Within PBEsol, copper thiogallate (R-3m, no. 166) is found to have a direction-averaged hole mass mh (harmonic mean) of 0.603 m_e, an isotropic shear modulus μ (Hill approximation) of 19.24 GPa, an E_Hill of 53.29 GPa, a C11 of 103.3 GPa and a C12 of 37.64 GPa. In the lab, CuGaS2 (phase not stated) shows a hole mass of 0.69 m_e (average). BeTiSi (P63/mmc, no. 194) was studied in LDA (remark: without LO-TO splitting), where its ω_max(Γ) equals 717 1/cm.